Calculated properties

At the r²SCAN+rVV10 level, rhombohedral Cs3Tl5 intermetallic [No. 160] shows a ΔE_f of -0.11 eV atom⁻¹. At the r²SCAN level, monoclinic lutetium molybdenum oxide Lu2MoO6 [No. 15] shows a ΔE_f of -3.16 eV atom⁻¹. According to r²SCAN, NiSn2 [I4/mcm] has a ΔE_f of -0.03 eV atom⁻¹. At the r²SCAN level, monoclinic strontium lead molybdenum oxide Sr2PbMoO6 [No. 12] shows a ΔE_f of -2.41 eV atom⁻¹. At the r²SCAN+rVV10 level, tetragonal ThRhIn5 intermetallic [No. 123] shows a ΔE_f of -0.50 eV atom⁻¹. According to r²SCAN, tetragonal rhodium tin boride Rh4SnB2 [No. 140] has a ΔE_f of -0.35 eV atom⁻¹. According to r²SCAN, SrCo2PtO6 [Cmmm] has a ΔE_f of -1.42 eV atom⁻¹. According to r²SCAN, trigonal cesium lanthanum tungsten oxide CsLaW2O8 [No. 164] has a ΔE_f of -2.71 eV atom⁻¹. According to r²SCAN, tetragonal lanthanum mercury silicide LaHg2Si2 [No. 139] has a ΔE_f of -0.11 eV atom⁻¹. According to r²SCAN, Tl2FeIF4 [Amm2] has a ΔE_f of -1.98 eV atom⁻¹. At the r²SCAN level, orthorhombic cesium neodymium niobium oxide CsNdNb2O7 [No. 26] shows a ΔE_f of -3.08 eV atom⁻¹. According to vdW-DF-cx, rhombohedral tin selenide SnSe [No. 166] has a ΔE_f of -0.37 eV atom⁻¹. In the lab, SnSe (SOL-B) shows a formation enthalpy of -22.6 kcal/mol, or -0.49 eV/atom (298 K). At the r²SCAN level, trigonal zirconium niobium carbide Zr2NbC3 [No. 164] shows a ΔE_f of -0.90 eV atom⁻¹. According to r²SCAN, monoclinic Sr4Re7O28Cl [No. 3] has a ΔE_f of -2.20 eV atom⁻¹. According to r²SCAN, rhombohedral Sc(H2PO2)3 [No. 148] has a ΔE_f of -1.57 eV atom⁻¹. According to r²SCAN+rVV10, Tl3OBr [Pm-3m] has a ΔE_f of -0.51 eV atom⁻¹.